First-principles data

Formula  Symmetry  Method  Remark  Result
MgCd3TeSe3  R3m  HLE17  -  hole conductivity effective mass (directional harmonic mean) 0.428 m_0
AgCNO  No. 11  DFT-LDA  -  hole conductivity effective mass (directional harmonic mean) 1.535 m_0
rhombohedral AlBiO3  -  r2SCAN meta-GGA  -  hole conductivity effective mass (directional harmonic mean) 1.558 m_0
Ba2HgSb2  Cmc21  r2SCAN meta-GGA  -  hole conductivity effective mass (directional harmonic mean) 0.209 m_0
Au4In4TeSe7  Pm  GAM  -  hole conductivity effective mass (directional harmonic mean) 0.612 m_0; enthalpy of mixing ΔH_mix from the I-42m end members AuInTe2 and AuInSe2 1.798 meV per atom
HgTl4S2  P-1  MS-PBEl  -  hole conductivity effective mass (directional harmonic mean) 0.380 m_0
Ga2In2SSe2Te  No. 6  DFT-LDA  -  hole conductivity effective mass (directional harmonic mean) 0.149 m_0; enthalpy of mixing ΔH_mix from the Pm end members In4TeSe2S and Ga4TeSe2S 19.60 meV per atom
KTlSe3 (potassium thallium selenide)  No. 36  GGA-PBEsol  doubtful: the gap is so narrow that the bands may be inverted  hole conductivity effective mass (directional harmonic mean) 0.651 m_0